Calculated properties

| Crystal | Symmetry | Method | Average volume per atom [Å³ per atom] |
|---|---|---|---|
| SnSiGe2 | Pmc21 | PET-MAD-S 1.6 (machine-learned potential) | 24.8 |